| Formula | Space group | System | Method | Strain normal to the (0001) plane [%] |
|---|---|---|---|---|
| Co2PdNi | R-3m | -1% biaxial strain in the (0001) plane | PBEsol | 0.679 |
| ordered Cd0.8Hg0.2Te | R3m, rhombohedral | +0.8% isotropic strain within the (0001) plane | PBEsol | -0.660 |
| ordered Sn0.0625Ge0.1875Si0.75 | R3m, rhombohedral | -1.5% isotropic strain within the (0001) plane | r2SCAN | 0.623 |
| beta-Ge3N4 | P6_3/m, hexagonal | -1% isotropic strain within the (0001) plane | PBE | 0.462 |
| Cd6S5Te | P3m1 | -2.25% biaxial strain in the (0001) plane | PBEsol | 2.057 |
| Ge2InGaTe5 | P3m1 | +2% biaxial strain in the (0001) plane | rev-vdW-DF2 | -2.509 |
| Ti12BCSi4 | P-62m, hexagonal | -1.6% isotropic strain within the (0001) plane | PBE | 1.241 |
| TaS2 | R-3m, rhombohedral | -0.5% isotropic strain within the (0001) plane | PBE+D3(BJ) | 0.196 |
| Ge5Si | P3m1, trigonal | -2% isotropic strain within the (0001) plane | PBEsol | 0.828 |
| NiAl6 | R-3m, rhombohedral | -2.4% isotropic strain within the (0001) plane | PBEsol | 1.651 |
| YAlN2 | P3m1, trigonal | -1.6% isotropic strain within the (0001) plane | PBEsol | 1.774 |
| MnNiP | P-62m | +1.5% biaxial strain in the (0001) plane | LDA | -1.688 |
| MnS | R-3m | +1.6% biaxial strain in the (0001) plane | PBEsol | -1.431 |
| ordered MgGe0.5Si0.5O3 | R3, rhombohedral | -2.4% isotropic strain within the (0001) plane | PBEsol | 1.288 |
| PbCdSe2 | R-3m, rhombohedral | -1.5% isotropic strain within the (0001) plane | r2SCAN | 1.474 |
| W4S5Se3 | P3m1 | -1.5% biaxial strain in the (0001) plane | PBE+D3(BJ) | 0.524 |
| 4H-Ge | P6_3/mmc, hexagonal | -1.5% isotropic strain within the (0001) plane | PBE | 0.534 |
| NbSiC2 | P3m1, trigonal | +2% isotropic strain within the (0001) plane | r2SCAN | -1.304 |
| ordered Mg0.5Zn0.5TiO3 | R3, rhombohedral | +1% isotropic strain within the (0001) plane | PBE | -0.710 |
| ordered Hf0.75Zr0.25S0.75Se1.25 | P3m1, trigonal | +2.4% isotropic strain within the (0001) plane | PBE+D3(BJ) | -1.031 |
| Zn6S5Se | P3m1 | +0.75% biaxial strain in the (0001) plane | PBEsol | -0.467 |
| 2H-WTe2 | - | +0.8% isotropic strain within the (0001) plane | rev-vdW-DF2 | -0.414 |
| CoCu5Sn6 | R-3, rhombohedral | +1.5% isotropic strain within the (0001) plane | PBE | -1.158 |
| Ga4Al2N3P3 | P3m1, trigonal | +1% isotropic strain within the (0001) plane | PBEsol | -0.539 |